Calculated properties

Calculations on the (110) surface of Y3Cu4Zn2 [C2/m] (7.8 Å film) with HISS yield a work function of 3.50 eV.
With HSEsol, we obtain for a WPt2Ni2(110) slab [C2/m, no. 12] (9.5 Å film) a work function of 5.16 eV.
With HSE06 hybrid DFT, we obtain for the (100) surface of Ag7Cu2 [P-1] (9.3 Å film) (remark: doubtful) a work function of 4.03 eV.
Calculations on a Ti2Ta2Ru3Cu(11-20) slab [R3m, no. 160] (10.9 Å film) with r2SCAN meta-GGA yield a work function of 4.49 eV.
Calculations on a CrRh2Co(100) slab [I4/mmm, no. 139] (3.7 Å film) with DFT (PBEsol) (remark: doubtful) yield a work function of 4.81 eV.
With r2SCAN meta-GGA, we obtain for an In8Al(100) slab [I4/mmm, no. 139] (20.3 Å film) a work function of 4.00 eV.
With SG4, we obtain for a SrMgZnGe2(100) slab [I-4m2, no. 119] (4.4 Å film) a work function of 2.87 eV.
With r²SCAN+rVV10, we obtain for a Ni8N(111) slab [Fm-3m, no. 225] (8.2 Å film) a work function of 5.23 eV.
With HSE12s, we obtain for a Nb2CN(110) slab [Cmc2_1, no. 36] (12.4 Å film) a work function of 2.83 eV.
With MS1, we obtain for a MgZr2Sn(100) slab [I4/mmm, no. 139] (6.5 Å film) a work function of 3.67 eV.
With HSE06 hybrid DFT, we obtain for an ordered Nb2W0.5Mo2.5(110) slab [P4/mmm, no. 123] (9.0 Å film) a work function of 4.44 eV.
Calculations on a PtNi8(100) slab [I4/mmm, no. 139] (7.5 Å film) with HSE06 hybrid DFT (remark: doubtful: the cells may be in different spin or electronic states, so their differences needn't come from the stated change) yield a work function of 4.09 eV.
Calculations on a ZrOsAs(10-10) slab [P-62m, no. 189] (17.0 Å film) with HSE06 hybrid DFT yield a work function of 3.78 eV.
With DFT-LDA, we obtain for a HfPt2Au(110) slab [P4/mmm, no. 123] (7.3 Å film) a work function of 5.16 eV.
With DFT (PBEsol), we obtain for a tristrontium diphosphide(10-10) slab [P-3m1, no. 164] (4.4 Å film) a work function of 2.73 eV.
Calculations on the (10-10) surface of RuIr3 [P63/mmc] (9.4 Å film) with optB88-vdW yield a work function of 5.25 eV.
With r²SCAN+SOC, we obtain for an Ag2Cu3(100) slab [P4/mmm, no. 123] (9.8 Å film) a work function of 4.14 eV.
Calculations on a tetragonal tungsten monoboride(100) slab (7.8 Å film) with SG4 yield a work function of 4.64 eV.
With DFT (PBEsol), we obtain for a Zr4Ag(101) slab [I4/m, no. 87] (3.6 Å film) a work function of 3.43 eV.
Calculations on a LaIr(10-10) slab [P6_3/mmc, no. 194] (11.5 Å film) with DFT (PBEsol) yield a work function of 2.20 eV.
Calculations on a V2Pt3Pd(010) slab [Cmmm, no. 65] (11.4 Å film) with DFT (PBEsol) yield a work function of 5.07 eV.
Calculations on the (10-11) surface of BaSi2 [P6/mmm] (8.7 Å film) with DFT (PBEsol) yield a work function of 3.19 eV.
Calculations on the (100) surface of YbRu2Si2 [I4/mmm] (6.2 Å film) with r²SCAN+rVV10 yield a work function of 4.43 eV.
Calculations on a (001) film of Rh2B (about 8 Å thick, with Pd for the outermost Rh) with DFT (PBEsol) yield a work function of 4.94 eV.